{"formula": "copper cadmium tungsten oxide Cu₂CdWO₆", "sg": "Pbca", "xc": "r2SCAN+U", "net moment [μB per atom]": 0.0}
{"formula": "lithium titanium oxide LiTiO₂", "sg": "Fd-3m", "case": "(100) surface", "xc": "r2SCAN meta-GGA", "surface energy [J/m²]": 0.9}